formula & theory & remark & breaking Si-F bond distance at the TS [Å] & abs(ν_imag) at the TS, rigid slab [cm-1] & net atomic Bader charges summed over the adsorbate in the transition state [e] & zero-point energy contribution to the forward activation barrier [eV] \\
\hline
surface reaction SiF3CH3_ads → SiF2CH3_ads + F_ads on C54-type TiSi2(131) terminated by both Si and Ti atoms (axis convention a < b < c) & rev-vdW-DF2 & DFT didn't follow the whole path & 1.69 & 147 & -0.23 & -0.03 \\
the reaction SiF4* → SiF3* + F* on Co/Si-terminated CoSi2(110) & rev-vdW-DF2 & - & 1.72 & 72 & -0.51 & -0.04 \\